Task: estimate the hybrid DFT (HSE06) result for Na2SiMoN4 (space group I-4).
Answer: mean electron effective mass 1.66 m_e

Task: estimate the DFT-PBEsol result for MgIn$_2$SnN$_4$ (space group I-42m).
Answer: mean electron effective mass 0.05 m_e

Q: What does DFT (r2SCAN) give for BaBiNaO6Ti (space group F-43m) (under biaxial strain of +1% in the (001) plane, other dimensions fixed) (remark: doubtful)?
A: The mean electron effective mass is 0.34 m_e.

Task: estimate the DFT (r2SCAN) result for LiCd$_2$GaS$_4$ (space group I-4) (+1.5% (001) biaxial strain).
Answer: mean electron effective mass 0.23 m_e

Q: What does rev-vdW-DF2 give for Sb$_4$S$_2$Se$_3$Te (space group Pm) (remark: doubtful: the gap is so narrow that the bands may be inverted)?
A: The mean electron effective mass is 0.19 m_e.

Q: What does DFT (r2SCAN) give for Na$_2$InBS$_4$ (space group I-4)?
A: The mean electron effective mass is 0.35 m_e.

Q: What does r2SCAN-L give for Mg$_2$HgZn$_2$S$_5$ (space group I-4m2) (lattice fixed to that of Mg$_2$HgZn$_2$Se$_5$)?
A: The mean electron effective mass is 0.21 m_e.

Task: estimate the optB88-vdW result for COTe (space group R3m).
Answer: mean electron effective mass 1.01 m_e

Q: What does DFT (r2SCAN) give for HgZn$_5$S$_5$Se (space group P3m1)?
A: The mean electron effective mass is 0.18 m_e.

Task: estimate the DFT (r2SCAN) result for Cd$_2$Hg$_2$Zn$_4$SeS$_7$ (space group Pm) ([010], [001] shear strain component = +1.5%).
Answer: mean electron effective mass 0.13 m_e

Q: What does HSE06+D3(BJ) give for CH$_4$N$_2$Te (space group P2$_1$2$_1$2)?
A: The mean electron effective mass is 1.33 m_e.

Task: estimate the DFT-PBEsol result for BaSrIn4O8 (space group Pm) (at 12 GPa).
Answer: mean electron effective mass 0.33 m_e

Task: estimate the r2SCAN+D3(BJ)-ATM result for Al5GaN5As (space group P1) (+2.4% biaxial strain in the (001) plane).
Answer: mean electron effective mass 0.25 m_e

Q: What does LAK give for SrLa2Nb2O9 (space group I4/mmm)?
A: The mean electron effective mass is 0.47 m_e.

Task: estimate the HLE16 result for InAl$_2$As$_3$ (space group Cm) (Cm atomic arrangement).
Answer: mean electron effective mass 0.10 m_e

Task: estimate the DFT-PBEsol result for Nb$_2$Co$_2$GaAs (space group I-42d) (remark: doubtful).
Answer: mean electron effective mass 0.28 m_e

Task: estimate the HLE17 result for MgHgZnS3 (space group Imm2).
Answer: mean electron effective mass 0.25 m_e

Q: What does GLLB-SC give for NaFeAlH$_6$ (space group P312) (+1.5% equibiaxial strain in (0001), other strain components zero)?
A: The mean electron effective mass is 1.15 m_e.

Q: What does rVV10 give for C18H10Cl2O2S2 (space group P-1) (remark: doubtful)?
A: The mean electron effective mass is 5.10 m_e.

Q: What does rev-vdW-DF2 give for InGaCl$_6$ (space group C2)?
A: The mean electron effective mass is 0.50 m_e.

Task: estimate the TASK result for HfGeN$_2$O (space group Cc) (-0.5% (001) biaxial strain).
Answer: mean electron effective mass 1.93 m_e

Q: What does DFT (LDA) give for CuGa$_2$PS$_2$ (space group I-4m2) (uniaxially strained by +1.5% along [001])?
A: The mean electron effective mass is 0.10 m_e.

Q: What does DFT-PBEsol give for SbIn$_3$Te$_6$ (space group P2$_1$/m)?
A: The mean electron effective mass is 0.19 m_e.

Task: estimate the r2SCAN+D3(BJ) result for Bi$_2$SbGaS$_6$ (space group R3m) (at 6 gigapascals) (remark: doubtful: the gap is so narrow that the bands may be inverted).
Answer: mean electron effective mass 0.23 m_e

Q: What does MGGAC give for urea (CH$_4$N$_2$O) (at 2 gigapascals)?
A: The mean electron effective mass is 0.75 m_e.

Task: estimate the r2SCAN+D3(BJ) result for chlorine (space group I-43m).
Answer: mean electron effective mass 1.04 m_e

Q: What does LAK give for Ta2O5 (space group C2/m) (-1.5% biaxial strain in the (010) plane)?
A: The mean electron effective mass is 0.73 m_e.

Q: What does DFT-PBEsol give for Rb$_4$CuAu$_3$O$_8$ (space group Cm) (at 1.5 gigapascals)?
A: The mean electron effective mass is 2.19 m_e.

Task: estimate the MS-B86bl result for Na2Sb2SeS3 (space group R-3m).
Answer: mean electron effective mass 0.24 m_e

Q: What does DFT (LDA) give for K$_4$HgP$_2$ (space group R-3m) (+1% equibiaxial strain in (11-20), other strain components zero)?
A: The mean electron effective mass is 0.29 m_e.

Q: What does r2SCAN+D3(BJ) give for Ga7AlTe2Se6 (space group P3m1)?
A: The mean electron effective mass is 0.43 m_e.

Q: What does DFT (r2SCAN) give for C6H5NSe3 (space group P21/m) (at 1 GPa)?
A: The mean electron effective mass is 1.35 m_e.